Simulation summary

complex of Ni_W and a nearby H adatom in unsupported monolayer 2H-WS2 by rev-vdW-DF2 => most stable charge with Fermi level in mid gap 0.00 e